DFT results

According to DFT (LDA), MgGeO2 (C2/m) (remark: doubtful: the k-points may have missed a band edge, or a crossing of bands) has an average electron effective mass of 0.57 m₀. At the rVV10 level, Ba₃SnTi₂O₉ (Cmm2, No. 35) (remark: doubtful) shows an average electron effective mass of 1.04 m₀.